{"formula": "vanadium niobium tantalum carbide (VNb2TaC4)", "sg": "Pmmm", "xc": "DFT-PBEsol", "θ_D from the mean sound velocity [K]": 733.8}
{"formula": "vanadium niobium carbide (VNbC)", "sg": "R3m", "xc": "SOGGA", "formation energy [eV per atom]": -0.44}